{"formula": "Sr2ZrTiO6", "sg": "Fm-3m", "xc": "TPSS", "ΔE relative to P4/mmm [meV/atom]": -14.34}
{"formula": "trigonal cadmium mercury zinc telluride (CdHgZnTe₃)", "sg": "#156", "xc": "PET-OMAD-S (machine-learned potential)", "frequency of the lowest Γ-point optical mode (negative values denote imaginary frequencies) [cm⁻¹]": 21.33}